Simulation summary

crystal  system  functional  remark  result
Hf2Si2O5N2 in the amorphous state  reaction Hf-N + HF → Hf-F + H-N of one molecule with one Hf-N bond, at one 2.12 Å bond picked for a low product, with the attacked Hf bonded to 3 N and 3 O, and the leaving N to 2 Si and 1 Hf at angles of 121° and 123° to the bond, in the product  r2SCAN+rVV10  a learned potential made the glass; other bonds change too; the molecule splits at another bond first; the attacked bond doesn't fully break  partial charge of the attacked hafnium from Bader analysis 2.57 e; QTAIM charge of the leaving N atom -1.97 e; net atomic charge of the molecule's F from Bader analysis -0.81 e; q_Bader(transferred H) 0.45 e
HfAl2O5 in the amorphous state  reaction Hf-O + H2O → Hf-OH + H-O of one molecule with one Hf-O bond, at one 2.08 Å bond picked as typical, with the attacked Hf bonded to 7 O, and the leaving O to 1 Al and 3 Hf at angles of 100°, 100° and 115° to the bond, in the product  r2SCAN+rVV10  a learned potential made the glass; other bonds change too; the molecule falls apart with no barrier; the attacked bond doesn't fully break  partial charge of the attacked hafnium from Bader analysis 2.60 e; QTAIM charge of the leaving O atom -1.44 e; net atomic charge of the molecule's O from Bader analysis -1.32 e; q_Bader(transferred H) 0.65 e
amorphous HfO2  reaction Hf-O + CH3OH → Hf-OCH3 + H-O of one molecule with one Hf-O bond, at one 2.4 Å bond picked for a low transition state, with the attacked Hf bonded to 6 O, and the leaving O to 4 Hf at angles of 88°, 122° and 132° to the bond, with the molecule beside it, before it reacts  r2SCAN+rVV10  a learned potential made the glass; other bonds change too  partial charge of the attacked hafnium from Bader analysis 2.67 e; QTAIM charge of the leaving O atom -1.35 e; net atomic charge of the molecule's O from Bader analysis -1.25 e; q_Bader(transferred H) 0.65 e
HfSiO4 in the amorphous state  reaction Hf-O + HCl → Hf-Cl + H-O of one molecule with one Hf-O bond, at one 1.95 Å bond picked for a low product, with the attacked Hf bonded to 6 O, and the leaving O to 2 Hf at an angle of 107° to the bond, before the molecule comes  r2SCAN+rVV10  a learned potential made the glass  partial charge of the attacked hafnium from Bader analysis 2.58 e; QTAIM charge of the leaving O atom -1.21 e